Ni2Ge (dinickel germanide) (P-62m, No. 189)
functional: r2SCAN meta-GGA
volume: 11.7 Å³/atom